Compound & Space group & System & Functional & Remark & Result & measured \\
\hline
ordered Sn$_{0.25}$Si$_{0.25}$Ge$_{0.5}$ & P-4m2, No. 115 & - & r2SCAN meta-GGA & - & bulk modulus B 67 GPa & - \\
TaWN2 & P-6m2 & (11-20) surface, 4.4 Å film & DFT (PBEsol) & - & density of states N(E) averaged over approximately E$_{F}$ ± 0.2 eV 0.844 states/eV per atom & - \\
YAgSe2 & P3m1 & (11-20) surface, 4.1 Å film & HSE06@PBE & - & CBM depth below vacuum 3.15 eV & - \\
tetragonal FeTe & P4/nmm, No. 129 & isolated sheet, thickness of 4 layers & PBE+D3(BJ) & - & theoretical energy gap 0.00 eV & - \\
In2SSe2 & - & sheet & DFT (PBEsol) & - & cell parameter a 3.857 angstrom; unit-cell edge length b 6.855 angstrom; thickness t measured between outermost atomic centres 6.425 angstrom & - \\
Gd$_{2}$ThFe$_{9}$ intermetallic & R3m, No. 160 & - & PET-OMat-S (machine-learned potential) & - & VRH shear modulus G 35.63 GPa; Hill-averaged Young's modulus 94.82 GPa; maximum zone-centre phonon frequency ω$_{max}$ of the modelled cell 257.0 cm⁻¹; E$_{mix}$ (ref. ThFe$_{3}$ and GdFe$_{3}$, both R-3m) -15.00 meV/atom; ν$_{H}$ 0.331; v$_{L}$ (polycrystal) 3.866 km s⁻¹ & - \\
Te$_{7}$Se$_{5}$ & P1, No. 1 & - & PBE+D3 & doubtful: it includes the strain energy of another functional's geometry & ΔE$_{mix}$ vs. P3121 Te and P3121 Se -1.284 meV/atom & - \\
matlockite PbFCl & - & - & DFT (PBE) & - & cell parameter a 4.143 angstrom; lattice parameter c 7.369 angstrom & a = 4.106, c = 7.23 Å (matlockite) \\
LiF & Fm-3m & (110) surface, 21.3 Å film & r2SCAN meta-GGA & - & CBM depth below vacuum 0.61 eV & LiF (Fm-3m): electron affinity 1 eV (nanostructure, 15 nm nanocrystalline film on Si(001), not epitaxial, (e) \\
BN & Fmm2, No. 42 & isolated sheet, thickness of 2 layers & DFT-LDA & - & ionization potential (IP) 6.05 eV & - \\
KPd2O3 & R-3m & neutral O vacancy, 24-atom cell, from the pure elements & DFT (PBEsol) & - & defect formation enthalpy ΔH$_{f}$ 2.21 eV & - \\
ordered In$_{0.75}$Al$_{0.25}$N & C2/m, No. 12 & - & DFT (PBE) & doubtful: it includes the strain energy of another functional's geometry & formation energy -0.09 eV/atom & - \\
(010) ordered NiGe$_{0.5}$Si$_{0.5}$ surface & Pmn2$_{1}$, No. 31 & 15.8 Å thin film & DFT (PBE) & doubtful: it includes the strain energy of another functional's geometry & surface energy γ 1.62 J m-2 & - \\
AlBN2 & R3m & (11-20) surface, 4.3 Å film & PET-OMAD-S (machine-learned potential) & - & surface energy γ 1.69 J m-2 & - \\
Mg$_{2}$HfSiO$_{6}$ & R3, No. 146 & point defect Sb$_{\mathrm{Hf}}$, on 1 of 4 sublattice sites & DFT (PBEsol) & - & total magnetic moment per cell 1 Bohr magnetons; largest on-site spin moment 0.243 Bohr magnetons & - \\
Al$_{3}$AsP$_{2}$ & P3m1, No. 156 & - & r2SCAN meta-GGA & - & cell parameter a 3.916 angstrom; lattice parameter c 9.595 angstrom & - \\